formula	system	functional	remark	E_m for migration 10 Å away from the lowest-energy site [eV]
Sc atom inserted into amorphous InGaZnO4	q = +3 e, averaged over the simulation cells	DD-PBE0 on r2SCAN geometries	not checked against measurements; a learned potential made the glass; a lower path may be missing	3.15
an extra Ru atom in amorphous SiO2 with one OH group to six Si	charge +1, mean over cells	PBEsol on r2SCAN geometries	not checked against measurements; the glass is a bond-switching model; an electronic state is unsure	1.59
Na atom inserted into amorphous Ta2O5	q = +1 e, averaged over the simulation cells	DD-PBE0 on r2SCAN geometries	not checked against measurements; a learned potential made the glass	1.51
an extra Ge atom in hydrogenated amorphous silicon nitride (SiN:H) with 20% H	charge 0, mean over cells	PBEsol on r2SCAN geometries	not checked against measurements; the glass is a bond-switching model; a lower path may be missing; the guest binds to a flaw of the glass in some cells	2.58